Simulation summary

Calculations on ordered Sc0.4In0.4Ga0.2N [No. 71] with DFT (PBEsol) yield a volume of 11.4 Å3/atom.
With r2SCAN meta-GGA, we obtain for the (100) facet of RbLi2F3 [No. 71] (3.8 Å thick film) an IP of 7.25 eV.
Calculations on the (010) facet of Hf2NiGeSi [No. 12] (3.9 Å thick film) with PET-OMat-S (machine-learned potential) yield a surface energy γ of 2.04 J/m2.
Calculations on the (110) facet of Au3Cu2 [No. 139] (4.0 Å thick film) with BEEF-vdW (remark: doubtful) yield a D(E) averaged from about 0.2 eV below to about 0.2 eV above E_F of 0.307 states/eV per atom.
Calculations on substitutional Te on the Zn site in LiNbO3-type zinc metagermanate (on 1 of 8 sublattice sites) with HSE06 hybrid DFT yield a lattice parameter a of 5.077 Å, a unit cell dimension c of 13.77 Å, an average distance from the dopant site to its 3 nearest neighbors of 2.071 Å and a change in average atomic volume of 8.232 %.
With r2SCAN+rVV10, we obtain for the (110) facet of zinc-blende cadmium(II) selenide [No. 216] (4.3 Å thick film) an electron affinity (EA) of 3.75 eV. Experiment gives CdSe (hexagonal, P63mc) an electron affinity of 4.95 eV.
Calculations on LiBa2Sr2Bi3O12 [No. 69] with DFT (PBEsol) yield a m_e* of 0.27 m_0.
With HSE03, we obtain for the (001) surface of CeAgSi2 [Cmcm] (8.3 Å film) (remark: doubtful: it includes the strain energy of another functional's geometry) a surface energy γ of 1.18 J/m2.
Calculations on K2MnGeF6 [No. 148] with r2SCAN meta-GGA yield a volume of 15.5 Å3/atom.
With HISS, we obtain for the (010) facet of CuFe2S3 [No. 62] (9.6 Å thick film) an IP of 6.78 eV.
Calculations on neutral antisite As on the Ga sublattice (site 1 of 5) in ordered In0.125Ga0.875P0.25As0.75 [No. 35] (relative to the pure elements, supercell of 32 atoms) with WC (remark: doubtful: it includes the strain energy of another functional's geometry) yield a formation enthalpy of 2.16 eV.
Calculations on the (11-20) facet of GaPbIO6 [No. 149] (10.3 Å thick film) with optPBE-vdW (remark: doubtful: it includes the strain energy of another functional's geometry) yield a surface energy γ of 1.05 J/m2.
Calculations on P substituting for O (site 4 of 4) in Cu2InGaO4 [Imm2] (1 in 16) with DFT (PBEsol) (remark: doubtful: the run may have ended in a false, metastable or unconverged electronic or spin state) yield a net spin magnetisation per cell of 0.100 μB and a maximum spin magnetic moment on a single atom of 0.019 μB.
With DFT (PBEsol), we obtain for neutral antisite Co on the Rh sublattice in Rh4Co [No. 87] (supercell of 30 atoms) a mean outward displacement of first-shell atoms from the defect site of -0.027 Å and a largest host-atom relaxation distance of 0.040 Å.
Calculations on the (100) facet of TlSe-type In0.5Ga0.5Te [No. 140] (4.1 Å thick film) with r2SCAN+rVV10 yield an electron affinity (EA) of 4.43 eV.
With r2SCAN meta-GGA, we obtain for substitutional S on the N site (site 1 of 2) in Ta3CN2 [No. 187] (on 1 of 16 sublattice sites) a lattice parameter a of 2.987 Å, a unit cell dimension c of 17.38 Å, an average distance from the dopant site to its 6 nearest neighbors of 2.360 Å and a change in average atomic volume of 1.810 %.